First-principles data

With HSE06, we obtain for InGa4P4As in R3m a theoretical smallest direct gap of 1.772 eV.
Calculations on ordered Sr$_{0.5}$Ca$_{1.5}$PtCuAl$_4$ in Cm, no. 8 with r2SCAN+SOC (remark: doubtful: it includes the strain energy of another functional's geometry) yield an energy of mixing from Sr2PtCuAl4 and Ca2PtCuAl4 in the Amm2 structure of 7.325 meV/atom.
With rMS-RPBEl, we obtain for ZrAuAl$_2$ in Cmcm, no. 63 (remark: doubtful: it includes the strain energy of another functional's geometry) a formation energy of -0.6 eV per atom.
With SCAN+rVV10, we obtain for ordered In$_{0.2}$Al$_{0.8}$P$_{0.4}$As$_{0.6}$ in Cm, no. 8 a hole mass (harmonic mean over directions) of 0.298 m_e.
Calculations on Zr3CoRh2Cu3Si6 in F222 with MACE-MPA-0 (machine-learned potential) yield a volume of 15 Å³ per atom.
Calculations on the (101) surface of Ir4CoAl5 in P4/mmm (11.6 Å film) with HSE06 (remark: doubtful: it includes the strain energy of another functional's geometry) yield a surface energy of 3.1 J/m².
With GGA-PBEsol, we obtain for Zn on the In site ($\mathrm{Zn_{In}}$) in InSn$_2$Br$_5$ in Fmmm, no. 69 (substituted fraction x = 1/4) (remark: doubtful) a net spin moment of the cell of 1 μB.
With OFR2, we obtain for SrTaIr in P4/nmm a density of states within about 0.4 eV of the Fermi level of 0.752 states/eV per atom.
With BLYP, we obtain for a neutral Ge monovacancy ($\mathrm{V_{Ge}}$) in Mn$_2$CuGe in P4/mmm, no. 123 (32 atoms per supercell, pure elements as reference) (remark: doubtful: it includes the strain energy of another functional's geometry) a formation energy of 1.7 eV.
Calculations on La$_2$Pd$_4$Al$_3$Si in P-4m2, no. 115 with GGA-PBEsol yield a density of states within about 0.4 eV of the Fermi level of 0.643 states/eV per atom.
With GGA-PBEsol, we obtain for MgCoB in P4/nmm, no. 129 a density of states within about 0.2 eV of the Fermi level of 0.219 states/eV per atom, a shear modulus (Hill average) of 80.45 GPa, a Young's modulus (Hill average) of 193.3 GPa, an elastic constant C11 of 243.5 GPa, an elastic constant C12 of 79.68 GPa and an elastic constant C13 of 72.70 GPa.
With HSEsol, we obtain for the (100) face of KNaEuNbO$_5$ in P4/nmm, no. 129 (d$_{slab}$ = 5.6 Å) a theoretical band gap of 3.5 eV.
With LDA, we obtain for the (100) face of ordered Sr$_{0.5}$Ca$_{0.5}$Te$_2$ in P4/nbm, no. 125 (d$_{slab}$ = 13.7 Å) an electron affinity of 4.1 eV.
With r²SCAN, we obtain for the (100) face of HfNb$_4$N$_5$ in I4/m, no. 87 (d$_{slab}$ = 10.5 Å) a density of states within about 0.2 eV of the Fermi level of 0.355 states/eV per atom.
With r2SCAN+SOC, we obtain for a neutral La monovacancy ($\mathrm{V_{La}}$) in MgLaPtGe$_2$ in I-4m2, no. 119 (25-atom simulation cell) a density of states within about 0.4 eV of the Fermi level of 0.311 states/eV per atom.
Calculations on FeNi$_2$W in P4/mmm, no. 123 with r2SCAN+rVV10 (remark: doubtful: it includes the strain energy of another functional's geometry) yield a formation energy of 0.2 eV per atom.